Computed values

V3SIBr6 (Cm) / r²SCAN+U+rVV10 / T$_{C}$ 47 K / magnetic transition temperature (MFA) 112 K / Curie–Weiss θ 111 K / magnon energy bandwidth 52 meV / spin-wave stiffness constant D 43 meV Å² / magnetic exchange stiffness (A$_{ex}$) 0.35 pJ/m
Ba1 S3 Se1 (#11) / r²SCAN+rVV10 / first-order pressure coefficient of the electronic gap -45.5 meV/GPa / calculated derivative of the band gap with respect to ln V 1.15 eV / calculated hydrostatic deformation potential of the lowest direct gap (dE/d ln V) 1.15 eV / bulk modulus under hydrostatic loading 25.3 GPa